Calculated properties

| crystal | symmetry | method | E_f [eV per atom] |
|---|---|---|---|
| Sr2PtO4 | I41/acd | r²SCAN | -2.11 |
| F48 La1 V15 | P-1, triclinic | r2SCAN+U | -3.25 |
| WSiO5 | P4/n | r²SCAN | -2.59 |
| Ag2 Be1 O4 Sn1 | I-4, tetragonal | r2SCAN+rVV10 | -1.36 |
| In1 O6 Te1 Tl1 | P321, trigonal | HSE | -1.08 |
| In1 Ta1 W2 | P4/nmm, tetragonal | r2SCAN+rVV10 | 0.12 |
| Cu3 O4 V1 | I-42m, tetragonal | r2SCANh | -1.37 |
| ZrOSe | R-3m | r2SCAN+rVV10 | -2.63 |